DFT results

When RuCp2 adsorbed on bare β-Mo2N(001) (coverage 0.69 per nm², intact) is calculated with rev-vdW-DF2 (remark: the same calculation in r2SCAN+rVV10 missed its lab check; partly dissociated, with a bond stretched by over 18%; the surface is metastable, as it has a lower form), the E$_{ad}$ (negative values indicate attraction to the surface) is -2.32 eV.
We ran optB88-vdW//rev-vdW-DF2 on atomic Cl adsorbed on Si-terminated MnP-type RhSi(011) (axes b < a < c) precovered with 7.6 Cl per nm² (1.58 nm² cell) (remark: the same calculation in rev-vdW-DF2 missed its lab check on clean surfaces) and found that its adsorption energy, with more negative values meaning stronger binding is -2.54 eV and its change in adsorption energy relative to the clean surface (positive = weaker binding) is 1.10 eV.